Computed values

## α-cristobalite SiO2(101) with 4.9 single silanols per nm², band of the S-H stretch of SH bonded to Hf (one mode per cell) at the reacting site after the step O-HfBr3* + H2S → O-HfBr2(SH)* + HBr (earlier: HfBr4 binds at O-H and loses Br as HBr), 1.6 nm² cell
r2SCAN+rVV10 results
remark: such values missed their lab check in r2SCAN+rVV10; the product may have lower forms
harmonic normal-mode frequency: 2661 cm⁻¹
anharmonic wavenumber ν̃_anh (Morse approximation): 2554 cm⁻¹
vibrational wavenumber in the harmonic approximation with hydrogen exchanged for deuterium: 1910 cm⁻¹